First-principles data

Q: What does r2SCAN+rVV10 give for La4Bi2AsN2 in C2/m?
A: The N 2p electron count per atom (filled states) is 3.8 and the barycentre of the filled part of the N 2p band referenced to the Fermi energy is -1.91 eV.

Q: What does r2SCAN+rVV10 give for C14H12N6O6Zn in P21/c?
A: The Zn 3d electron count per atom (filled states) is 10, the VBM-referenced center of mass of the occupied Zn 3d partial DOS is -4.66 eV, the C 2p electron count per atom (filled states) is 2.3, the VBM-referenced center of mass of the occupied C 2p partial DOS is -5.57 eV, the O 2p electron count per atom (filled states) is 4.9 and the VBM-referenced center of mass of the occupied O 2p partial DOS is -4.00 eV.